First-principles data

| Compound | Case | Theory | Remark | Shortest O-Ta bond length between adsorbate and surface [Å] |
|---|---|---|---|---|
| atomic O adsorbed on θ-TaN(0001), with a full layer of NH in the places of the next N | coverage 1.12 per nm² | r2SCAN+rVV10 | the program warned about an electronic state; an idealized termination; a bond of the surface opens | 1.73 |